We ran r2SCAN on Mo2C (space group P-3m1, #164) and found that its vibrational free energy (50 K) is 61 meV/atom, its vibrational free energy (100 K) is 59 meV/atom, its vibrational free energy (200 K) is 49 meV/atom, its vibrational free energy (298 K) is 31 meV/atom, its vibrational free energy (600 K) is -61 meV/atom and its vibrational free energy (1000 K) is -240 meV/atom.